DFT (r2SCAN) gives Co2Ru2Ir5 [P-1] a Drude plasma frequency of 3.58 eV, a Fermi-surface rms average of v_F of 2.50 ×10⁵ m/s, a product of resistivity and mean free path of 10.4 ×10⁻¹⁶ Ω m², a lowest plasma frequency ω_p of 2.96 eV, a maximum plasma energy ħω_p of 3.96 eV and a product of bulk resistivity and mean free path (ρ_0λ) along the optimal axis of 8.85 ×10⁻¹⁶ Ω m².